low-density non-crystalline InGaZnO4 (mass density 5.24 g/cm³), O atom (bonded to 1 In and 3 Zn at 1.92 to 2.07 Å), quenched, defect-free, sample ID 3 by DFT (r2SCAN) (remark: such values missed their lab check; a learned potential made the glass) -> quadrupole coupling C_Q of ¹⁷O 1.54 MHz, field-gradient asymmetry η 0.82